1. ordered NiGe0.5Si0.5(010) surface (space group Pmc21, #26), 16.9 Å slab: GGA-PBE electron work function 4.38 eV
2. CMo3P2(10-10) surface (space group R32, #155), 6.2 Å slab: GGA-PBEsol electron work function 4.43 eV
3. LaNi2Si(11-20) surface (space group R-3m, #166), 8.0 Å slab: GGA-PBEsol electron work function 3.79 eV
4. lautite (AsCuS), (001) slab, 5.5 Å slab: GGA-PBEsol electron work function 4.65 eV
5. GaMn, (101) film, thickness ≈ 9 Å, indexed as {111} in the underlying cubic cell, Sn substituted for the outermost Ga: GGA-PBE electron work function 4.07 eV
6. AuCuSn2(10-10) surface (space group P-3m1, #164), 7.3 Å slab: GGA-PBEsol electron work function 4.27 eV
7. Co, (10-10) film, thickness ~11 Å, Rh replacing the outermost Co atoms: GGA-PBE electron work function 4.85 eV
8. CrSb2 (space group Pnnm), (010) surface, 16.9 Å film: DFT-LDA electron work function 4.72 eV